DFT results

crystal; space group; case; theory; result; experiment
Al₃WTaSi; C222₁; -; r2SCAN meta-GGA; "crystal density 8.59 g cm⁻³; E_coh 5.43 eV per atom; total DOS at the Fermi energy 0.347 per eV per atom"; -
Al₄PS₂Br₅; Cmc2₁; -; r2SCAN+rVV10; "crystal density 3.07 g cm⁻³; energy above the convex hull of competing phases 23 meV/atom; E_coh 3.82 eV per atom"; -
IrNiSc₂; Fm3̄m; -; r2SCAN meta-GGA; "crystal density 8.76 g cm⁻³; energy above the convex hull of competing phases -13 meV/atom; E_coh 5.77 eV per atom; total DOS at the Fermi energy 0.54 per eV per atom"; -
Nb₇Ti₅Tl₆O₃₀; Cm; -; r2SCAN meta-GGA; "crystal density 6.04 g cm⁻³; energy above the convex hull of competing phases 14 meV/atom; E_coh 6.13 eV per atom; total DOS at the Fermi energy 0.13 per eV per atom"; -
GaLiO₂; Pbam; -; r2SCAN+rVV10; "crystal density 4.25 g cm⁻³; E_coh 4.83 eV per atom"; GaLiO2 (orthorhombic, class 2mm, Pna21): density 4.19 g/cm³
Nb14S5; Pnma; -; r2SCAN meta-GGA; "crystal density 7.76 g cm⁻³; energy above the convex hull of competing phases -10 meV/atom; E_coh 6.17 eV per atom; total DOS at the Fermi energy 0.50 per eV per atom"; -
rocksaline MoMgN₂; -; -; r2SCAN meta-GGA; "crystal density 6.38 g cm⁻³; energy above the convex hull of competing phases -217 meV/atom; E_coh 5.30 eV per atom"; -
ThZn₂Ca₂Si₃O₁₂; I4₁/acd; -; r2SCAN meta-GGA; "crystal density 5.23 g cm⁻³; energy above the convex hull of competing phases 47 meV/atom; E_coh 6.07 eV per atom"; -
Al₂CaC₂; P3̄m1; -; r2SCAN+rVV10; "crystal density 3.04 g cm⁻³; energy above the convex hull of competing phases -94 meV/atom; E_coh 5.40 eV per atom"; -
In₄Mg₃N₆; P3̄m1; -; r2SCAN meta-GGA; "crystal density 5.65 g cm⁻³; energy above the convex hull of competing phases 75 meV/atom; E_coh 3.68 eV per atom"; -
Ga₁₃Cs₆Ge₁₃As₈; F4̄3m; -; r2SCAN+rVV10; "crystal density 5.56 g cm⁻³; energy above the convex hull of competing phases 20 meV/atom; E_coh 3.34 eV per atom; total DOS at the Fermi energy 0.07 per eV per atom"; -
Co3Ni2Ge3B; P63/mcm; no spin; r2SCAN meta-GGA; "crystal density 8.78 g cm⁻³; E_coh 4.63 eV per atom; total DOS at the Fermi energy 0.551 per eV per atom"; -
NaTi3Ru3AlTe; I-4m2; -; DFT (PBEsol); "crystal density 6.64 g cm⁻³; energy above the convex hull of competing phases 72 meV/atom; total DOS at the Fermi energy 0.40 per eV per atom"; -
VAl₃O₆; C2; -; r2SCAN+U; "crystal density 3.84 g cm⁻³; energy above the convex hull of competing phases 29 meV/atom"; -
Ti2W3N5; Cm; -; r2SCANh; "crystal density 12.17 g cm⁻³; energy above the convex hull of competing phases 39 meV/atom"; -
ZrHfInLiS₆; C2/c; -; r2SCAN+rVV10; "crystal density 4.38 g cm⁻³; energy above the convex hull of competing phases 32 meV/atom; E_coh 5.04 eV per atom"; -
Fe₅Mn₂OF₂; P2/m; -; r2SCAN meta-GGA; "crystal density 5.59 g cm⁻³; energy above the convex hull of competing phases 302 meV/atom; E_coh 4.39 eV per atom; total DOS at the Fermi energy 0.33 per eV per atom"; -
Li2Ba3H4OCl2; I4/mmm; -; r2SCAN meta-GGA; "crystal density 4.00 g cm⁻³; energy above the convex hull of competing phases 58 meV/atom; E_coh 3.53 eV per atom"; -
Au₄Pt₅Pd₃; P1̄; -; r2SCAN meta-GGA; "crystal density 18.12 g cm⁻³; energy above the convex hull of competing phases 34 meV/atom; E_coh 4.54 eV per atom; total DOS at the Fermi energy 1.08 per eV per atom"; -
Ti₇C₆N; R3̄; -; r2SCAN meta-GGA; "crystal density 4.98 g cm⁻³; energy above the convex hull of competing phases 0 meV/atom; E_coh 7.09 eV per atom; total DOS at the Fermi energy 0.16 per eV per atom"; -
Sn₇Mn₆Sc; R3m; -; r2SCAN meta-GGA; "crystal density 7.13 g cm⁻³; energy above the convex hull of competing phases 89 meV/atom; E_coh 3.36 eV per atom; total DOS at the Fermi energy 0.62 per eV per atom"; -
V₈Mg₇O₁₅; Immm; -; r2SCAN meta-GGA; "crystal density 4.70 g cm⁻³; energy above the convex hull of competing phases 34 meV/atom; E_coh 5.63 eV per atom"; -
ThCo2C2; I4/mmm; -; r2SCAN meta-GGA; "crystal density 10.54 g cm⁻³; E_coh 6.23 eV per atom; total DOS at the Fermi energy 0.607 per eV per atom"; -
Sc₂Te₃; R3̄m; -; r2SCAN+rVV10; "crystal density 5.24 g cm⁻³; energy above the convex hull of competing phases 58 meV/atom; E_coh 4.57 eV per atom"; Sc2Te3 (phase not stated): density 5.29 g/cm³, cohesive energy 4.38 eV per atom (heats of formation)
Cd₂Zr₃B₄; P3̄m1; -; r2SCAN meta-GGA; "crystal density 7.04 g cm⁻³; energy above the convex hull of competing phases 20 meV/atom; E_coh 5.62 eV per atom; total DOS at the Fermi energy 0.22 per eV per atom"; -
Ni₈WZr₇As₈; Pm; -; r2SCAN meta-GGA; "crystal density 8.70 g cm⁻³; E_coh 5.33 eV per atom; total DOS at the Fermi energy 0.45 per eV per atom"; -
CeHf7O16; P-1; -; r2SCAN meta-GGA; "crystal density 9.55 g cm⁻³; energy above the convex hull of competing phases 33 meV/atom; E_coh 7.67 eV per atom"; -
Pt₃Ni; R3̄m; -; r2SCAN meta-GGA; "crystal density 18.51 g cm⁻³; energy above the convex hull of competing phases 55 meV/atom; E_coh 5.47 eV per atom; total DOS at the Fermi energy 0.90 per eV per atom"; -
thiogallate-type Al₂CdSe₄; -; -; r2SCAN+rVV10; "crystal density 4.48 g cm⁻³; energy above the convex hull of competing phases -21 meV/atom; E_coh 3.76 eV per atom"; density 4.54 g/cm³ (defect chalcopyrite)
W₂Ta₄C₅; C2/m; -; r2SCAN meta-GGA; "crystal density 15.06 g cm⁻³; E_coh 8.19 eV per atom; total DOS at the Fermi energy 0.449 per eV per atom"; -
Au₅NiCa₆; P4/mmm; -; r2SCAN meta-GGA; "crystal density 7.79 g cm⁻³; energy above the convex hull of competing phases 88 meV/atom; E_coh 3.51 eV per atom; total DOS at the Fermi energy 0.63 per eV per atom"; -
AlGaMo; P3₂12; -; r2SCAN+rVV10; "crystal density 7.14 g cm⁻³; energy above the convex hull of competing phases 126 meV/atom; E_coh 4.41 eV per atom; total DOS at the Fermi energy 0.39 per eV per atom"; -